formula; space group; case; method; static dielectric constant; expt.
MgZn2CdS2Se2; Pm; -; r²SCAN; 8.6; -
F6SrZn2; C2/m, no. 12; -; r²SCAN; 7.5; -
Lu2Se3; R-3c, no. 167; -; r²SCAN; 15.8; -
zinc-blende AlAs; F-43m; -1.5% uniaxial strain along [110]; r²SCAN; 10.2; unstrained AlAs (zincblende, F-43m): static permittivity = 10.06
GaOPS3; P1, no. 1; uniaxial strain ε = -1.2% along [001]; r²SCAN; 7.2; -
MgLi2SiTe4; I-42m; -; r²SCAN; 7.7; -
ZnAl2SnN4; I-4; -; r2SCAN+D3(BJ); 9.5; -
Ga2NbO8Ta; Cm, no. 8; -; GGA-PBEsol; 14.9; -
F6TiZn; C2/m, no. 12; -; r²SCAN; 8.2; -
C2InKO6; R-3, no. 148; -; GGA-PBEsol; 7.3; -
MgZn4Se3Te2; Cm; +2% biaxial strain in the (001) plane; r²SCAN; 9.7; -
AcK2LaSe4; P2/m, no. 10; -; r²SCAN; 11.6; -